At the Stillinger-Weber (force field) level, Zn3Cd2S3Se2 in #8 shows a bulk modulus of 70 GPa. At the MACE-MPA-0 (machine-learned potential) level, PtRuPd2Ni2Si3 in #38 shows a bulk modulus of 182 GPa.